crystal & space group & case & method & lowest optical-branch frequency at the BZ center (negative for an imaginary mode) [1/cm] \\
\hline
LiCaMg$_{2}$ & P4/mmm & biaxially strained by +2.4% in the (001) plane & DFT (PBE) & 139.7 \\